Calculated properties

| Formula | Space group | Theory | Remark | Density [g/cm³] | observed |
|---|---|---|---|---|---|
| Ga₂IrLaPd | P4/nmm, no. 129 | DFT-r2SCAN | elastically unstable | 9.94 | - |
| CuNdOTe | P4/nmm, no. 129 | DFT-r2SCAN | - | 7.35 | - |
| Sr3Sn2Ge2 | Immm | DFT-r2SCAN | - | 4.97 | - |
| Ni5Pt3 | Cmmm | DFT-r2SCAN | - | 14.5 | - |
| Al₂₀Cr₂U | Fd3̄m, no. 227 | DFT-r2SCAN | - | 3.99 | - |
| O₂₄P₆Sn₂TiV₃ | P1, no. 1 | r2SCAN+U | - | 3.54 | - |
| T-50 B | - | DFT-r2SCAN | - | 2.33 | density = 2.31 g/cm³ (tetragonal (50 atoms per cell)) |
| Cs₃FeS₃ | Cmce, no. 64 | r2SCAN+rVV10 | - | 3.93 | - |